Calculated properties

formula & symmetry & functional & result \\
\hline
Li5CuBi2 & No. 122 & r²SCAN+rVV10 & volume per atom 17.7 Å3/atom \\
WSi2N4 & No. 194 & PBE & formation enthalpy -0.92 eV per atom \\
LiNbMoO6 & No. 81 & r2SCAN & formation enthalpy -2.49 eV per atom \\
Mg(ClO4)2 & No. 147 & vdW-DF-cx & magnetic moment per atom 0.00 μB/atom \\
Mn2CrHf2N5 & No. 1 & r²SCAN+rVV10 & formation enthalpy -1.28 eV per atom \\
SrCu3O4 & No. 65 & r2SCAN & theoretical density 5.35 g/cc; cohesive energy of the solid 4.43 eV per atom \\
MAX-phase Sc2GaC & - & r2SCAN & magnetic moment per atom 0.00 μB/atom \\
LaScS3 & Pnma & r²SCANh & volume per atom 21.6 Å3/atom \\
O3-CoO2 & - & r²SCAN+rVV10 & magnetic moment per atom 0.00 μB/atom \\
GaRuO4 & P21/c & r2SCAN & maximum spin polarization of the current over all directions 0.0 %; largest altermagnetic band splitting 0.00 eV; average AM spin splitting 0.000 eV; altermagnetic (AM) stabilisation energy ΔE = min(E_non-AM) − min(E_AM) -3.1 meV per magnetic atom \\
Ga2TeSe2 & No. 109 & HSEsol & theoretical minimum direct energy gap 2.62 eV; theoretical density 5.01 g/cc; E_compound − E_competing phases -14 meV per atom \\
SrV2O4 & C2/m & PBE & maximum local magnetic moment 1.38 μB; μ_0M_s 0.00 T; energy by which FM order is favored over the best competing order -24 meV per magnetic atom \\